Calculated properties

r2SCAN gives Ca8N5 [R-3] (no spin) a calculated density of 2.59 g cm⁻³, a cohesive energy (E_coh) of 4.02 eV atom⁻¹ and a total density of states (TDOS) at E_F of 0.186 per eV per atom. HSE06+D3 predicts that InSiSe3 [P-31m] has a volume of 23.6 Å3/atom. r2SCAN gives the (10-12) facet of Zr5Ge4 [P63/mcm] a surface energy γ of 1.77 J/m^2. r2SCAN predicts that LiNb2Se4 [P-3m1] has a net magnetization of 0.00 μB/atom. HSE06+D3 gives FeSb3C8N8H20F24 [P1] a formation energy from the elements of -1.15 eV atom⁻¹. an optimally tuned hybrid with spin-orbit coupling predicts that wurtz-stannite Ag2CdGeS4 has a calculated band gap of 2.08 eV. In experiments on Ag2CdGeS4 (orthorhombic, Pna2_1, Pna21), the band gap is 2.32 eV. r2SCAN+rVV10 gives a neutral ruthenium vacancy (V_Ru) in MgRuSb [P4/nmm] a change in total supercell magnetisation on introducing a vacancy of 0.00 μB. HSE06 predicts that CdZn2Se3 [Cc] has a calculated smallest direct band-gap energy E_g,dir of 2.02 eV. r2SCAN predicts that Ga2Al2TiO8 [C2/m] has a G-modulus of 93 GPa and an E of 237 GPa. r2SCAN+rVV10, against HSE06's band edges gives interstitial C in BaBi2O4 [C2/m] a donor level below the CBM of 1.01 eV and a trap depth of the deepest defect level, relative to the nearest band edge of 1.65 eV. r2SCAN+rVV10 gives the (001) facet of Hg3CdTe4 [I-42m] a surface energy γ of 0.23 J/m^2. r2SCAN predicts that Mg8Au6Zn [R-3] has a net magnetization of 0.00 μB/atom. r2SCAN+rVV10 predicts that the (01-120) facet of CdGa4As4S [R3m] has a χ (semilocal DFT) of 4.27 eV and a semilocal ionization energy of 5.20 eV. r2SCAN predicts that K2AuAs [Cmcm] has a net magnetization of 0.00 μB/atom. r2SCAN gives Heusler Co2MnSi [Fm-3m] a r.m.s. velocity on the Fermi surface of 6.00 10⁵ m/s, an a-axis plasma frequency of 4.86 eV, an ω_p (E ∥ b) of 4.86 eV and an ω_p,c of 4.86 eV. HSE06 gives PSBr [P21/c] a calculated band gap of 3.18 eV. r2SCAN gives the (331) facet of MnNi7 [Fm-3m] a surface energy γ of 2.38 J/m^2. r2SCAN predicts that V3N2 [R-3c] has a volume of 9.7 Å3/atom. r2SCAN gives Hf3Cr2Ga6 [Pmmn] a volume of 16.7 Å3/atom. HSE06 predicts that SrEr2O4 [Pnma] (remark: 4f levels left out) has a calculated band gap of 5.34 eV. r2SCAN predicts that Ba24NbMo7O48 [P1] has a volume of 16.3 Å3/atom. r2SCAN predicts that Ni6CuAl [P4/mmm] has a largest atomic magnetic moment of 0.62 μB, a μ_0M_s of 0.39 T, a magnitude of the spin polarisation of the Fermi-level density of states of 50 % and a ferromagnetic stabilization energy relative to the lowest competing magnetic order of 42 meV per magnetic atom. the study of a defect (r2SCAN, against HSE06's band edges) predicts that substitutional chromium on the aluminum site (Cr_Al) in YAM (YAM) has a ΔH_f of the defect at E_F = E_VBM + E_g/2 in its most favorable growth limit of 0.95 eV. r2SCAN+rVV10 gives the (010) facet of Sn4(CO3)Br6·H2O [P21/m] a χ (semilocal DFT) of 3.55 eV and a semilocal ionization energy of 6.40 eV.